First-principles data

When cubic Yb(111) grown on anti-K2NiF4-type Ca4P2O(001) is calculated with r²SCAN+rVV10 (remark: this method failed a lab check: work of separation), the W_sep is 0.818 J m⁻².

We ran r²SCAN+rVV10 with HSE06 band edges on tetragonal GeO2(110)/cubic RuSe2(100) and found that its hole barrier from GeO2 into RuSe2 is -1.66 eV and its electron barrier from RuSe2 into GeO2 is 0.863 eV.

We ran r²SCAN+rVV10 on monoclinic Ga2O3(100) grown on cubic InAs(100) and found that its W_sep is 0.646 J m⁻², its minimum distance across the interface d_min is 2.24 Å and its interfacial dipole is 0.152 eV.

We ran r²SCAN+rVV10 with HSE06 band edges on P4mm BaTiO3(100) on Pnma AlO2H(100) and found that its hole barrier from BaTiO3 into AlO2H is 0.914 eV and its electron barrier from AlO2H into BaTiO3 is -3.65 eV.